rhombohedral KIO3 / r2SCAN meta-GGA / largest shear thickness coupling k2 36.1 % / largest clamped film e31f 0.40 C/m² / largest harvesting figure 1.1 GPa